With DFT-r2SCAN, we obtain for the polar Pca2₁ phase of ZrO2 with 6.25 cat.% La and F on 3.12% of anion sites (zero pressure, one Zr30La2O62F2 SQS) (remark: not checked against measurements) an a of 5.326 Å, a b-axis lattice parameter of 5.115 Å and a unit-cell dimension along the c axis of 5.145 Å.
With transition-state theory on RPBE with PBEsol's prefactor, we obtain for a single Cu adatom at an A step (with a square microfacet), with Ru in every second site of its edge, of Cu(111) (remark: the same calculation in r2SCAN+rVV10 missed its lab check on barriers; the added element's arrangement is assumed) a step-edge diffusion hop rate per path along the lower side of the step at 25 °C of 1e+06 s⁻¹, a step-edge diffusion hop rate per path along the lower side of the step at 100 °C of 2.2e+07 s⁻¹, a step-edge diffusion hop rate per path along the lower side of the step at 250 °C of 7.1e+08 s⁻¹ and a step-edge diffusion hop rate per path along the lower side of the step at 400 °C of 4.9e+09 s⁻¹.
Calculations on a (100) superlattice of rutile TiO2 and ZrO2 (5 and 1 cation planes in turn, stress-free, space group P2, the ideal rutile cell's axes, single domain at 0 K and fixed strain) with DFT-PBEsol (remark: the same calculation in r2SCAN+rVV10 missed its lab check; the rutile cell can't hold a distortion that may lower it; functionals disagree on how polar it is; the cell is polar, so this may be a frozen ferroelectric's response; undoped rutile TiO2 comes out much too soft) yield an effective dielectric permittivity across the layers for a field swing of ±1 MV/cm of 101, a dielectric polarisation induced along the layer normal by a 1 MV cm⁻¹ field of 8.88 μC cm⁻² and a dielectric energy density under a field of 1 MV/cm applied normal to the layers of 4.37 J/cm³.
Calculations on an O atom (bonded to 2 Ga and 1 Zn at 1.82 to 1.92 Å) in amorphous indium gallium zinc oxide with an atomic ratio of In:Ga:Zn = 1:1:2 (defect-free quenched configuration #2) with DFT-r2SCAN (remark: such values missed their lab check; a learned potential made the glass) yield a ¹⁷O QCC (C_Q) of 5.38 MHz and an asymmetry parameter η of the electric field gradient tensor of 0.49.
With scalar-relativistic r2SCAN, we obtain for a single gas-phase pair of neutral B and Hg atoms (lowest electronic state found, head-on collision, vs. center-of-mass energy) (remark: not checked against measurements) a distance of closest approach at 1 eV of 1.732 Å, a distance of closest approach at 3 eV of 1.581 Å, a distance of closest approach at 10 eV of 1.353 Å, a distance of closest approach at 30 eV of 1.114 Å, a distance of closest approach at 100 eV of 0.856 Å and a distance of closest approach at 300 eV of 0.643 Å.
Calculations on the reaction O-H* + O-InMe2* → (O)2InMe* + CH4 (later ligand exchange; following O-H* + InMe3 → O-InMe2* + CH4; the grafted In is bonded to one O and one OH of the surface) on hydroxylated α-Al2O3(0001) surface (15.3 bridging OH nm⁻²) (periodic surface cell, 1.37 nm²) with transition-state theory on RPBE//r2SCAN+rVV10 (remark: r2SCAN+rVV10 missed its lab check on barriers) yield a log10 of k in 1/s for the activated step at a temperature of 100 °C of -0.8, a log10 of k in 1/s for the activated step at a temperature of 200 °C of 2.1, a log10 of k in 1/s for the activated step at a temperature of 300 °C of 4.0 and a log10 of k in 1/s for the activated step at a temperature of 400 °C of 5.3.
With ωB97M-V//ωB97X-D3(BJ), we obtain for the gas-phase ion-pair formation e⁻ + SeMe2 → SeMe⁻ + CH3⁺ + e⁻ (remark: not checked against measurements) a thermodynamic threshold (T = 0 K) of 10.68 eV.
With ωB97M(2)//PBE0-D3(BJ), we obtain for the gas-phase reaction Hf(nPr)4 → HfH(nPr)3 + propene (remark: not checked against measurements; the saddle lies below the separated products) a single-step barrier height in enthalpy at 298 K of 107.7 kJ/mol.
Calculations on single Cr atom on unsupported 1H-phase MoTe2 monolayer with one substitutional O at an upper-face Te site with RPBE on r2SCAN+rVV10 geometries (remark: the same calculation in r2SCAN+rVV10 missed its lab check) yield a binding strength at the deepest site, measured from the isolated atom (positive if bound) of 1.30 eV, a transition-state energy for penetration relative to the free atom of 0.18 eV, a most favorable site energy, adatom on the perfect sheet as reference of -0.64 eV and a relative energy of the pass-through transition state (zero: adatom on pristine sheet) of 0.84 eV.
With HSE06 on r2SCAN geometries, we obtain for an In atom (bonded to 6 O; 2.72 Å from the defect) at interstitial H (charge +1; as a hydroxyl; nearest metals Ga at 2.3 Å, Ga at 2.6 Å, In at 2.7 Å, Ga at 2.9 Å and Ga at 3.1 Å) in amorphous InGaZnO4 with a low mass density of 4.75 g cm⁻³ (remark: such values missed their lab check, which had only other elements; a learned potential made the glass; includes a lasting rearrangement of the glass) a nuclear quadrupole interaction constant C_Q(¹¹⁵In) of -67 MHz.
With PBE0-D3(BJ), we obtain for the gas-phase reaction TiCl4(NH2Me) → TiCl4 + MeNH2 a Ti-N bond distance to the departing ligand in the reactant complex of 2.279 Å, a total WMBO to the leaving ligand of 0.33, a compliance-based force constant of the bond that breaks of 83 N/m, a Q_Bader(L), L = leaving ligand, reactant geometry of 0.11 e and a ΔE_elec for dissociation into unrelaxed fragments of 131 kJ/mol.
With harmonic transition-state theory on r2SCAN+rVV10//rev-vdW-DF2, we obtain for the reaction Cu(acac)2* → Cu(acac)* + acac* on Al-terminated θ-CuAl2(001) precovered with 5.5 CH3 per nm² (1.83 nm² cell, acac: acetylacetonate) (remark: the same calculation in rev-vdW-DF2 missed its lab check on clean surfaces' barriers; the saddle has no imaginary mode on a rigid slab; the surface itself rearranges; the layer rearranges into a higher form than its reference, and a lower one may exist; may be too fast, as any rise to the separated fragments isn't counted) a log10 of the reactive sticking coefficient at 300 °C, neglecting site blocking by the layer of 0.0.
Calculations on InGaZnO4 (space group R3m) doped with 1.4×10²¹ cm⁻³ Al on 11.1% of the Ga sites (non-SOC calculation, crystal with distinct Ga and Zn layers, ordered array of charge-neutral dopants, undoped lattice constants from r2SCAN) with LAK on r2SCAN geometries (remark: not checked against measurements) yield a ratio of free-carrier concentration in the host bands to dopant concentration of 0.00.
Calculations on Cl occupying Ru sites at the coincidence-lattice interface of RuAl(110) against N-terminated TiN(111) (Γ = 1/1.64 atoms/nm², 13:21 interface supercell, twisted by 11.3°, TiN lattice strained 1.7% and -1.2%) with RPBE (remark: not checked against measurements; an idealized interface, with no sites tried inside the TiN) yield an energy change on moving the solute from a substitutional site in bulk RuAl to the most stable segregation site of -1.79 eV.
Calculations on the gas-phase dissociative ionization e⁻ + GeCl2(NMe2) → GeCl2⁺ + NMe2 + 2 e⁻ with PBE0-D3(BJ)//ωB97X-D3(BJ) (remark: not checked against measurements) yield a thermodynamic threshold (T = 0 K) of 11.28 eV.
Calculations on the gas-phase DEA reaction InOF + e⁻ → InF + O⁻ with r2SCAN-D4//ωB97X-D3(BJ) (remark: not checked against measurements) yield a thermodynamic threshold (T = 0 K) of 0.71 eV.